Formula & System & Theory & Remark & Nearest-neighbor Ti-Si distance (charge state 0) [Å] & off-center distance of the Ti dopant, charge state 0 [Å] \\
\hline
4H-silicon carbide & C-site Ti, Wyckoff 2b site, 4-fold coordinated by Si, mean neighbour distance 1.88 Å & DFT-r2SCAN & this charge state isn't settled & 2.20 & 1.27 \\